Compound; Space group; Functional; Result
Li2PuN2; P-3m1, No. 164; r2SCAN meta-GGA; "Js 0.80 T; spin polarization at the Fermi level 100 %"
K2CaCdAs2; P-4m2, No. 115; r2SCAN+rVV10; "magnitude of the As quadrupole coupling constant 131 MHz; highest ν_NQR(As) 71.1 MHz"
Mn3SnN antiperovskite; -; r2SCAN meta-GGA; "volume-normalized absorption cross section of a small nanosphere in water (400–700 nm) 17 μm²/μm³; volume-normalized absorption cross section of a small nanosphere in water (700–1350 nm) 5.4 μm²/μm³"
Mg2HfSn; P4/mmm, No. 123; r2SCAN meta-GGA; "volume-normalized absorption cross section of a small nanosphere in water (400–700 nm) 15 μm²/μm³; volume-normalized absorption cross section of a small nanosphere in water (700–1350 nm) 6.6 μm²/μm³"